Compound & Symmetry & Method & Mean distance between the calcium site and the 6 closest atoms [angstrom] \\
\hline
Ca2ZnCl6 & C2/m & PBE+D3(BJ) & 2.735 \\
monoclinic CaZnCl$_{4}$ & P2/m & PBE+D3(BJ) & 2.709 \\